Compound	Symmetry	Case	Method	Remark	Result	experimental value
LaSc$_3$O$_6$	R3, no. 146	-	SevenNet-0 (machine-learned potential)	without LO-TO splitting	highest optical phonon frequency at Γ 628 1/cm	-
HfPtGa	P$\bar{6}$m2, no. 187	-	PET-OMat-S (machine-learned potential)	-	atomic volume 17.4 Å^3/atom	-
HfRh$_2$Zn	I4/mmm, no. 139	lattice parameters set to TaRh$_2$Zn values	hybrid DFT (HSE06)	-	calculated band gap E$_g$ 0.00 eV	-
ZnGeO$_3$	P$\bar{1}$, no. 2	-	HISS	-	atomic volume 13.8 Å^3/atom	-
TiNb$_2$Si$_2$C$_5$	R3m, no. 160	lattice parameters set to HfNb$_2$Si$_2$C$_5$ values	DFT-PBEsol	-	lowest Γ-point phonon frequency excluding acoustic modes (imaginary reported as negative) 67.91 1/cm	-
In3PO7	R3m	-	DFT (r2SCAN)	-	formation energy -2.00 eV per atom	-
Nb$_3$TiC$_2$Sn$_2$	P3m1, no. 156	-	TM	-	density of states N(E) averaged over approximately E$_F$ ± 0.2 eV 0.519 states/eV per atom	-
NbWSSe$_3$	P3m1, no. 156	(0001) in-plane biaxial strain of -1.6%	PBEsol+DMFT	-	calculated band gap E$_g$ 0.00 eV	-
Ga$_3$NPAs	P3m1, no. 156	under 5 GPa	DFT-PBEsol	-	calculated band gap E$_g$ 0.00 eV	-
CaZn$_2$In	P4/mmm, no. 123	-	GAM	-	density of states N(E) averaged over approximately E$_F$ ± 0.2 eV 0.542 states/eV per atom; shear modulus (VRH average) 27.57 GPa; Young's modulus (Voigt–Reuss–Hill average) 66.66 GPa; second-order elastic constant C$_{11}$ 65.20 GPa; second-order elastic constant C$_{12}$ 16.86 GPa; second-order elastic constant C$_{13}$ 31.67 GPa	-
Al$_4$P$_3$Bi	R3m, no. 160	-	PET-MAD-S 1.6 (machine-learned potential)	-	bulk modulus 69 GPa	-
GaAl$_2$N$_3$	P3m1, no. 156	-1% uniaxial strain parallel to [0001]	DFT (r2SCAN)	-	atomic volume 10.7 Å^3/atom	-
Ag$_3$PSe$_4$	P$\bar{4}$3m, no. 215	-	PET-OMAD-S (machine-learned potential)	-	lowest Γ-point phonon frequency excluding acoustic modes (imaginary reported as negative) 28.57 1/cm	-
YCuAl$_5$	P4/mmm, no. 123	-	DFT (r2SCAN)	-	resistivity ρ at 300 K 12.6 μΩ·cm	-
Al4PAs2Sb	R3m	-	DFT-PBEsol	doubtful	static dielectric constant 12.0	-
SrGaTlS$_4$	P4/nbm, no. 125	-	DFT-PBEsol	-	lowest Γ-point phonon frequency excluding acoustic modes (imaginary reported as negative) 42.10 1/cm; ⟨ε$_∞$⟩ 6.979; directionally averaged long-wavelength refractive index 2.642; n$_e$ − n$_o$ 0.505	-
MgLuCu$_2$	Fm$\bar{3}$m, no. 225	-	hybrid DFT (HSE06)	-	second-order elastic constant C$_{44}$ 24.34 GPa; polycrystalline Poisson's ratio ν (Hill average) 0.353; longitudinal wave speed c$_L$ in a polycrystal 3.672 km s⁻¹; v$_t$ (polycrystal) 1.752 km s⁻¹; elastic Debye temperature θ$_D$ 224.1 K	-
CaCrF6	R-3	-	DFT (r2SCAN)	-	formation energy -3.33 eV per atom	-
KNaCdSe$_2$	I$\bar{4}$m2, no. 119	-	DFT (LDA)	without LO-TO splitting	highest optical phonon frequency at Γ 259 1/cm	-
brookite (TiO$_2$)	-	-	DFT (r2SCAN)	without LO-TO splitting	highest optical phonon frequency at Γ 861 1/cm	TiO2 (rutile, P42/mnm): highest zone-centre phonon = 826 cm⁻¹ (Raman-active B2g mode)
CrZrCN	R3m, no. 160	-	DFT (r2SCAN)	not the ground state	density of states N(E) averaged over approximately E$_F$ ± 0.2 eV 0.263 states/eV per atom; average Fermi velocity 3.882 10⁵ m/s; degree of spin polarisation around E$_F$ 57.71 %; largest atomic spin magnetic moment 2.522 μB	-
Ba$_2$HfS$_2$Se$_2$	I4/mmm, no. 139	(001) in-plane biaxial strain of -1.2%	DD-r2SCANH	-	calculated E$_g$ (direct) 1.740 eV	-
InGa$_3$P$_2$As$_2$	P$\bar{4}$m2, no. 115	-	hybrid DFT (HSE06)	-	calculated E$_g$ (direct) 1.523 eV	-
Be3Zn2SeTe4	R3m	-0.75% uniaxial strain along [11-20]	DFT-PBEsol	doubtful	⟨ε$_∞$⟩ 7.846; directionally averaged long-wavelength refractive index 2.801	-
CsMgZn3P3	Pmm2	-	DFT-PBEsol	without LO-TO splitting	highest optical phonon frequency at Γ 380 1/cm	-
Nb$_2$V$_2$CN$_3$	P2/m, no. 10	-	DFT-PBEsol	-	formation energy -1.05 eV per atom	-
Fr3CsPt2H4	Amm2	+3% biaxial strain in the (100) plane, other dimensions held	DFT (r2SCAN)	-	lowest Γ-point phonon frequency excluding acoustic modes (imaginary reported as negative) 14.78 1/cm	-
YGa$_3$O$_6$	R3, no. 146	-	PET-OMAD-S (machine-learned potential)	-	atomic volume 10.7 Å^3/atom	-
Cs$_2$KRbAu$_4$Se$_4$	Imm2, no. 44	-	r2SCAN+D3(BJ)	doubtful: it includes the strain energy of another functional's geometry	formation energy -0.83 eV per atom	-
RhCu	P4mm, no. 99	lattice parameters set to PtCu values	BLYP	-	density of states N(E) averaged over approximately E$_F$ ± 0.2 eV 1.470 states/eV per atom	-
Sc$_2$YAl$_2$N$_5$	R3m, no. 160	(0001) in-plane biaxial strain of -1.5%	HISS	-	calculated band gap E$_g$ 1.67 eV	-
NiSnF6	R-3	-3% uniaxial strain along [0001]	hybrid DFT (HSE06)	without LO-TO splitting	highest optical phonon frequency at Γ 641 1/cm	-